DFT results

Task: estimate the LAK on r²SCAN geometries result for an H atom (neighbours Ga at 1.64 Å (which has 3 O), In at 2.30 Å (5 O); nearest O at 2.83 and 2.85 Å) at an O vacancy holding one H (charge +1; as H on metal; the missing O was bonded to 3 In and 1 Ga; nearest metals Ga at 1.9 Å, In at 2.3 Å, In at 2.5 Å, In at 2.8 Å and In at 3.5 Å) in amorphous In-Ga-Zn oxide (In:Ga:Zn = 10:1:1) (remark: such values missed their lab check, which had only other elements; a learned potential made the glass).
Answer: NQCC C_Q for ²H 0.061 MHz and asymmetry parameter of the nuclear quadrupole interaction 0.17

Task: estimate the r2SCAN result for an O atom (bonded to 4 In; 3.02 Å from the defect) at an O vacancy (charge +2; the missing O was bonded to 3 In and 1 Zn; nearest metals In at 2.3 Å, In at 2.3 Å, In at 2.6 Å, Zn at 2.7 Å and In at 3.3 Å) in amorphous In-Zn oxide (In:Zn = 2:1) (remark: not checked against measurements; a learned potential made the glass; includes a lasting rearrangement of the glass; without the cell's charged background, about 0.2 eV higher per unit of positive charge; with the core hole its sign may differ).
Answer: initial-state O 1s binding energy relative to the average for oxygen in the defect-free film -0.02 eV and initial-state O 1s core-level binding energy shift relative to the same atom in the defect-free structure 0.20 eV